Simulation summary

The cadmium vacancy (V_Cd) in CdMgTe2 (Cm, No. 8) (site 2a at 0.75 0 0.25, in the growth that favours it most) was studied in r²SCAN+rVV10 with HSE06 band edges, where its E_form at the VBM (q = +3) equals 1.75 eV, its E_form at the VBM (q = +2) equals 1.56 eV, its E_form at the VBM (q = 0) equals 2.44 eV, its E_form at the VBM (q = -1) equals 2.58 eV and its E_form at the VBM (q = -2) equals 3.76 eV.

Within r²SCAN with HSE06 band edges, the potassium vacancy (V_K) in AlLiK2H6 (R-3m, No. 166) (site 6c at 0 0 0.29, in equilibrium with the phases into which the crystal would decompose) (remark: further charges may be stable) is found to have an E_form at the VBM (q = 0) of 3.28 eV and an E_form at the VBM (q = -1) of 3.89 eV.

Within r²SCAN with HSE06 band edges, the cobalt vacancy (V_Co) in skutterudite CoAs3 (in the growth that favours it most) (remark: further charges may be stable) is found to have an E_form at the VBM (q = -2) of 2.27 eV.

Terbium on the sodium site (Tb_Na) in Na2K4Si6O15 (C2/c, No. 15) (in the growth that favours it most) was studied in r²SCAN with HSE06 band edges (remark: further charges may be stable), where its E_form at the VBM (q = +2) equals -6.56 eV.

Within r²SCAN+rVV10 with HSE06 band edges, a native sulfur interstitial (S_i) in TiHf2S6 (C2/m, No. 12) (in the growth that favours it most) is found to have an E_form at the VBM (q = +4) of -2.09 eV and an E_form at the VBM (q = +3) of -0.89 eV.

Within r²SCAN+rVV10 with HSE06 band edges, antisite tellurium on the antimony sublattice (Te_Sb) in AlZnSbTe (R3m, No. 160) (in the growth that favours it most) is found to have an E_form at the VBM (q = +1) of -0.50 eV, an E_form at the VBM (q = 0) of 1.53 eV and an E_form at the VBM (q = -1) of 2.99 eV.

Beryllium on the aluminum site (Be_Al) in zinc-blende AlP (F-43m, No. 216) (in the growth that favours it most) was studied in r²SCAN with HSE06 band edges, where its E_form at the VBM (q = +1) equals 1.76 eV, its E_form at the VBM (q = 0) equals 1.54 eV and its E_form at the VBM (q = -1) equals 1.68 eV.

Within r²SCAN with HSE06 band edges, a native yttrium interstitial (Y_i) in CuYS2 (Pnma, No. 62) (in the growth that favours it most) is found to have an E_form at the VBM (q = +3) of -0.67 eV, an E_form at the VBM (q = +2) of 0.95 eV, an E_form at the VBM (q = +1) of 3.00 eV and an E_form at the VBM (q = 0) of 5.54 eV.

Within r²SCAN with HSE06 band edges, O on N's site in K3P6N11 (P4132) (site 12d at 0.12 0.2 0.45, in equilibrium with the phases into which the crystal would decompose) is found to have an E_form at the VBM (q = +1) of -1.22 eV, an E_form at the VBM (q = 0) of 2.84 eV and an E_form at the VBM (q = -1) of 5.95 eV.

Within r²SCAN with HSE06 band edges, a native copper interstitial (Cu_i) in CuBS2 (I-42d, No. 122) (in the growth that favours it most) is found to have an E_form at the VBM (q = +1) of 1.74 eV, an E_form at the VBM (q = 0) of 4.07 eV and an E_form at the VBM (q = -1) of 6.10 eV.

Within r²SCAN with HSE06 band edges, lithium on the calcium site (Li_Ca) in Al2CaO4 (P21/m, No. 11) (in the growth that favours it most) (remark: further charges may be stable) is found to have an E_form at the VBM (q = +1) of 3.09 eV, an E_form at the VBM (q = 0) of 2.11 eV and an E_form at the VBM (q = -1) of 3.44 eV.

Within r²SCAN with HSE06 band edges, tantalum on the hafnium site (Ta_Hf) in HfK2H6 (P-62m, No. 189) (in equilibrium with the phases into which the crystal would decompose) is found to have an E_form at the VBM (q = +1) of -2.36 eV, an E_form at the VBM (q = 0) of 1.61 eV and an E_form at the VBM (q = -1) of 5.96 eV.

Within r²SCAN with HSE06 band edges, the copper vacancy (V_Cu) in 3R-ScCuO2 (in the growth that favours it most) is found to have an E_form at the VBM (q = 0) of 2.03 eV and an E_form at the VBM (q = -1) of 2.06 eV.

Lithium on the zinc site (Li_Zn) in ZnCu2SiTe2S2 (C2, No. 5) (in the growth that favours it most) was studied in r²SCAN with HSE06 band edges, where its E_form at the VBM (q = 0) equals 0.78 eV and its E_form at the VBM (q = -1) equals 0.86 eV.

Nickel on the gallium site (Ni_Ga) in Ga2AgAsSe2 (I-4m2, No. 119) (in the growth that favours it most) was studied in r²SCAN+rVV10 with HSE06 band edges, where its E_form at the VBM (q = +1) equals 2.07 eV, its E_form at the VBM (q = 0) equals 1.36 eV, its E_form at the VBM (q = -1) equals 1.73 eV and its E_form at the VBM (q = -2) equals 3.09 eV.

Within r²SCAN with HSE06 band edges, the silicon vacancy (V_Si) in Al2Mg3Si3O12 (Ia-3d, No. 230) (in the growth that favours it most) (remark: further charges may be stable) is found to have an E_form at the VBM (q = -4) of 20.12 eV.